PBEsol gives Li3Y3Pd2PtSi3 (space group Imm2, no. 44) (remark: doubtful) a hole mass (harmonic mean over directions) of 0.289 m_e.
r²SCAN+rVV10 predicts that dry ice (carbon dioxide) (+3% uniaxial strain along [110], other dimensions held) has a hole mass (harmonic mean over directions) of 5.393 m_e.
rVV10 gives C5H7N11O6 (space group P-1) (remark: doubtful) a hole mass (harmonic mean over directions) of 5.154 m_e.
rev-vdW-DF2 predicts that Mg2CdI6 (space group C2/m) (at 4 GPa) has a hole mass (harmonic mean over directions) of 0.778 m_e.
optB86b-vdW gives PCl2 (space group P-1, no. 2) a hole mass (harmonic mean over directions) of 1.335 m_e.
vdW-DF-cx predicts that AlGaS2Se (space group Cmc21, no. 36) has a hole mass (harmonic mean over directions) of 0.885 m_e.
PBEsol gives Al2TeO6 (space group P-31m) (-3% biaxial strain in the (11-20) plane) a hole mass (harmonic mean over directions) of 0.888 m_e, an energy relative to the unstrained cell of 27.32 meV/atom and a mean in-plane stress, positive in tension of -16.06 GPa.
rMS-RPBEl predicts that scandium thiophosphate (space group P-1, no. 2) has a hole mass (harmonic mean over directions) of 1.264 m_e.
PBEsol gives In2AlGa2P4As (space group Cm, no. 8) (+1.2% uniaxial strain along [100]) a hole mass (harmonic mean over directions) of 0.183 m_e, an energy relative to the unstrained cell of 1.117 meV/atom and a uniaxial stress, positive in tension of 1.366 GPa.
r2SCAN predicts that zirconium titanate (space group Pmmm, no. 47) (-1.2% uniaxial strain along [010]) has a hole mass (harmonic mean over directions) of 2.115 m_e, an energy relative to the unstrained cell of 2.292 meV/atom and a uniaxial stress, positive in tension of -4.922 GPa.
TASK gives C4H4I2ZnN2 (space group Imma) (at 6 GPa) a hole mass (harmonic mean over directions) of 0.466 m_e.
MGGAC predicts that Rb2GeClBr5 (space group I4mm, no. 107) (+2.4% biaxial strain in the (001) plane, other dimensions held) (remark: doubtful) has a hole mass (harmonic mean over directions) of 1.610 m_e.
r2SCAN gives KOsAlH6 (potassium osmium aluminum hydride) (space group P312, no. 149) (remark: doubtful) a hole mass (harmonic mean over directions) of 6.229 m_e.
BEEF-vdW gives AlGeTaO6 (space group P42nm, no. 102) (+1% uniaxial strain along [001]) a hole mass (harmonic mean over directions) of 1.683 m_e.
r²SCAN+rVV10 predicts that Sn3Ge3Cl16 (space group P1, no. 1) (+4.5% uniaxial strain along [100], other dimensions held) has a hole mass (harmonic mean over directions) of 1.215 m_e, an energy relative to the unstrained cell of 4.430 meV/atom and a uniaxial stress, positive in tension of 1.061 GPa.
rev-vdW-DF2 predicts that SnGe2S3 (space group P21/m) (on the lattice of SnGe2Se3) has a hole mass (harmonic mean over directions) of 0.507 m_e.